First-principles data

We ran HSE06 (relaxed in HSE06) on a substitutional nitrogen impurity (N_O) in an amorphous oxide of In and Ga in the atomic ratio 1:1 (at an O site originally bonded to Ga at 1.84 Å, Ga at 1.84 Å, In at 2.18 Å) (remark: a learned potential made the glass; not checked against measurements, and a related check on crystals missed; one site in one model; includes a lasting rearrangement of the glass) and found that its donor ionization energy (+1/0) is 0.39 eV, its transition level (+1/-1) above E_v is 2.43 eV and its donor level (+1/0) above E_v is 2.45 eV.
We ran hybrid DFT (HSE06) on an O vacancy with added NH near the interface of amorphous SiO2 on amorphous InGaZnO4 (1.2 Å into the amorphous InGaZnO4 from interface 2) (remark: one site in one model; the passivant doesn't stay bonded at the defect) and found that its net spin moment of the cell at charge +2 is 0.00 μ_B.